Computed values

Calculations on CuHg2GaS4 (I-4, #82) with HLE16 yield a hole conductivity effective mass (directional harmonic mean) of 0.477 m_e. Calculations on InAl5N4As2 (R3, #146) with r2SCAN meta-GGA yield a hole conductivity effective mass (directional harmonic mean) of 0.612 m_e. With HLE16, we obtain for In2Si2S3O3 (P1, #1) a hole conductivity effective mass (directional harmonic mean) of 1.369 m_e. With r2SCAN meta-GGA, we obtain for Li2BaSnO4 (I-42m, #121) (remark: doubtful) a hole conductivity effective mass (directional harmonic mean) of 1.568 m_e. Calculations on RbK3I4Br2Cl2 (P1) with HSE06 hybrid DFT (remark: doubtful) yield a hole conductivity effective mass (directional harmonic mean) of 2.131 m_e. Calculations on LaHBrI (R3m, #160) with r²SCAN+D3(BJ) yield a hole conductivity effective mass (directional harmonic mean) of 1.358 m_e. Calculations on Al2BiSbO8 (Immm, #71) with r2SCAN meta-GGA yield a hole conductivity effective mass (directional harmonic mean) of 1.320 m_e, a highest Γ-point phonon frequency of the simulation cell of 771.8 cm⁻¹ and a formation energy referenced to the Cmmm phases of AlBiO4 and AlSbO4 of 6.636 meV/atom. With DFT (PBEsol), we obtain for BaBi2O6 (P-31m, #162) (remark: doubtful) a hole conductivity effective mass (directional harmonic mean) of 4.024 m_e. Calculations on K2NaYI6 (R3, #146) with WC yield a hole conductivity effective mass (directional harmonic mean) of 0.862 m_e. Calculations on BaMg3Se4 (P63/mmc) with r2SCAN meta-GGA yield a hole conductivity effective mass (directional harmonic mean) of 0.389 m_e. With DFT (PBEsol), we obtain for Ag2GeS3 (Cc, #9) (remark: doubtful: the gap is so narrow that the bands may be inverted) a hole conductivity effective mass (directional harmonic mean) of 0.224 m_e. With r2SCAN meta-GGA, we obtain for Mg3BeSe4 (P-43m, #215) a hole conductivity effective mass (directional harmonic mean) of 0.572 m_e, a GH of 23.32 GPa, a modulus of elasticity (Hill average) of 61.52 GPa, a highest Γ-point phonon frequency of the simulation cell of 431.6 cm⁻¹, a formation energy referenced to the F-43m phases of MgSe and BeSe of 46.37 meV/atom and an isotropic Poisson ratio (VRH) of 0.319. Calculations on CaGe2Te3 (Immm, #71) with DFT (PBEsol) yield a hole conductivity effective mass (directional harmonic mean) of 0.093 m_e. With r2SCAN meta-GGA, we obtain for BiInS3 (R-3, #148) a hole conductivity effective mass (directional harmonic mean) of 1.132 m_e and a highest Γ-point phonon frequency of the simulation cell of 316.4 cm⁻¹. With r2SCAN meta-GGA, we obtain for Ga3BN2P2 (P-4m2, #115) (remark: doubtful) a hole conductivity effective mass (directional harmonic mean) of 0.284 m_e. With HLE16, we obtain for In3Al2P4As (Imm2) a hole conductivity effective mass (directional harmonic mean) of 0.321 m_e.